Simulation summary

Within r2SCAN+rVV10, orthorhombic PdGaS$_3$ (Pnnm, No. 58) is found to have a calculated smallest direct gap of 1.47 eV.